1,3-dimethylimidazol-2-ylidene adsorbed on dried amorphous SiO2, with strained, exposed Si and 1.4 free OH per nm², molecularly adsorbed at 0.69 per nm² | RPBE-D3//r2SCAN+rVV10 (remark: the same calculation in r2SCAN+rVV10 missed its lab check; one small patch, and a learned potential made the glass; the surface is metastable, as it has a lower form) | adsorbate binding energy E_b (more negative = stronger binding): -2.73 eV